Al2Ca2Ge2Te (P63/mmc) / DFT (r2SCAN) / cell volume per atom 24 Å³ per atom
In2FeCdCu4Te8 (P-4) / DFT (r2SCAN) (remark: the magnetic order is undecided) / maximum local magnetic moment 3.49 μB / volume magnetization μ0M 0.10 T / abs((N_↑ − N_↓)/(N_↑ + N_↓)) at EF 65 % / energy of the lowest non-ferromagnetic order relative to the ferromagnetic state 4 meV per magnetic atom
cesium carbide Cs5C6 (C2221) / r2SCAN+rVV10 / formation energy from the elements 0.0 eV per atom
beryllium aluminum nitride Be3AlN3 (R-3) / DFT (r2SCAN) / cell volume per atom 7 Å³ per atom